Simulation summary

Formula & Space group & Case & Method & Remark & Result \\
\hline
NbSi$_{2}$ & P6$_{2}$22 & rhodium-for-silicon substitution ($\mathrm{Rh_{Si}}$), rich limits set by the pure elements or spontaneous vacancies, ignoring other compounds & r2SCAN & not checked against measurements & solution energy of Rh under Nb-rich conditions, relative to bulk Rh 0.35 eV; solution energy of Rh under Si-rich conditions, relative to bulk Rh 1.16 eV \\
B atom inserted into amorphous Ta$_{4}$N & - & relaxed from the largest voids, mean over sites & r2SCAN & not checked against measurements; a learned potential made the glass & solution energy with respect to elemental bulk B -1.29 eV \\
HfB$_{2}$ & P6/mmm & nitrogen interstitial ($\mathrm{N_{i}}$), most stable site, N next to 2 B, N taken from NH3 with release of H2 & RPBE on rescaled r2SCAN geometries & not checked against measurements & solution energy without ZPE correction 4.79 eV; ZPE-corrected solution energy (ZPE from r2SCAN) 4.41 eV \\
RhSi & Pnma & lanthanum-for-rhodium substitution ($\mathrm{La_{Rh}}$), rich limits set by the pure elements or spontaneous vacancies, ignoring other compounds & optB86b-vdW on r2SCAN geometries & not checked against measurements & solution energy of La under Rh-rich conditions, relative to bulk La 3.12 eV; solution energy of La under Si-rich conditions, relative to bulk La 1.56 eV \\